DFT results

Within PBEsol+SOC, BaNiO4Sr2 (C2/c) is found to have a magnetic moment of 0.25 μB/atom.
AuGeLaZn2 (Imm2) was studied in r²SCAN, where its mean atomic volume equals 19.9 Å3/atom.